DFT results

When InAl3Sb4 (Amm2) (on the lattice of GaAl3Sb4) is calculated with PET-MAD-S 1.6 (machine-learned potential) (remark: without LO-TO splitting), the ω_max(Γ) is 337 1/cm.
When GeSi2 (I-4m2) ((001) in-plane biaxial strain of +1%) is calculated with DFT-LDA (remark: without LO-TO splitting), the ω_max(Γ) is 474 1/cm.